- a-GaZnO (Ga:Zn = 1:5), Zn atom (bonded to 4 O; 3.96 Å from the defect) at an O vacancy with one H 2.5 Å away (charge -1; as H on metal; the missing O was bonded to 1 Ga and 3 Zn; the metals nearest to the vacant site are Ga at 1.6 Å, Zn at 1.6 Å, Zn at 1.7 Å, Zn at 2.5 Å and Ga at 3.2 Å): LAK on r2SCAN geometries (remark: such values missed their lab check; a learned potential made the glass; metals trap two of the electrons, and in HSE06 such forms are almost never as stable as charge +1) zinc-67 quadrupolar coupling C_Q -13.4 MHz
- amorphous In-Ga-Zn oxide (In:Ga:Zn = 1:2:1), Zn atom (bonded to 4 O at 1.89 to 2.24 Å), defect-free, quenched sample 8: r2SCAN (remark: such values missed their lab check; a learned potential made the glass) zinc-67 quadrupolar coupling C_Q 30.4 MHz, asymmetry parameter of the nuclear quadrupole interaction 0.18
- amorphous Ga-Zn oxide (Ga:Zn = 1:1), Zn atom (bonded to 4 O; 3.66 Å from the defect) at an O vacancy (charge +2; the missing O was bonded to 2 Ga and 2 Zn; nearest metals Ga at 1.8 Å, Ga at 2.0 Å, Zn at 2.1 Å, Zn at 2.6 Å and Zn at 3.4 Å): LAK on r2SCAN geometries (remark: such values missed their lab check; a learned potential made the glass) zinc-67 quadrupolar coupling C_Q 40.8 MHz
- amorphous 1:3:6 indium-gallium-zinc oxide, Zn atom (bonded to 4 O; 3.08 Å from the defect) at an O vacancy (charge 0; the missing O was bonded to 2 Ga and 1 Zn; nearest metals Ga at 1.0 Å, Ga at 2.0 Å, Zn at 2.4 Å, Zn at 3.1 Å and Zn at 3.6 Å): LAK on r2SCAN geometries (remark: such values missed their lab check; a learned potential made the glass) zinc-67 quadrupolar coupling C_Q -20.6 MHz
- a-InZnO (In:Zn = 1:2), Zn atom (bonded to 4 O; 3.99 Å from the defect) at interstitial H (charge +1; as a hydroxyl; nearest metals In at 2.5 Å, In at 2.5 Å, In at 2.6 Å, In at 2.7 Å and In at 3.5 Å): HSE06 on r2SCAN geometries (remark: such values missed their lab check; a learned potential made the glass; includes a lasting rearrangement of the glass) zinc-67 quadrupolar coupling C_Q 22.6 MHz
- a-GaZnO (Ga:Zn = 1:2), Zn atom (bonded to 5 O; 3.61 Å from the defect) at an O vacancy holding one H (charge +1; as H on metal; the missing O was bonded to 1 Ga and 3 Zn; nearest metals Zn at 1.8 Å, Zn at 1.9 Å, Zn at 2.8 Å, Ga at 3.0 Å and Zn at 3.2 Å): HSE06 on r2SCAN geometries (remark: such values missed their lab check; a learned potential made the glass; includes a lasting rearrangement of the glass) zinc-67 quadrupolar coupling C_Q 14.6 MHz
- a-InZnO (In:Zn = 5:1), Zn atom (bonded to 4 O at 1.94 to 2.07 Å), sample 3, generated by quenching, no defect introduced: HSE06 on r2SCAN geometries (remark: such values missed their lab check; a learned potential made the glass) zinc-67 quadrupolar coupling C_Q -14.5 MHz
- a-InZnO (In:Zn = 1:5), Zn atom (bonded to 4 O at 1.90 to 1.97 Å), sample 6, generated by quenching, no defect introduced: r2SCAN (remark: such values missed their lab check; a learned potential made the glass) zinc-67 quadrupolar coupling C_Q 20.9 MHz, asymmetry parameter of the nuclear quadrupole interaction 0.22